Calculated properties

Crystal	Space group	System	Method	Remark	Equilibrium activation energy Q for diffusion via Zr vacancies in the Zr-rich limit, measured from its lowest-energy site [eV]	Q (V_Zr mechanism, equilibrium, N-rich, from the most stable site) [eV]
zirconium nitride (ZrN)	Fm-3m	dissolved La, chemical potentials bounded by the elemental phases or spontaneous vacancy formation, competing compounds not considered	DFT-r2SCAN	this method missed its lab check	6.35	4.14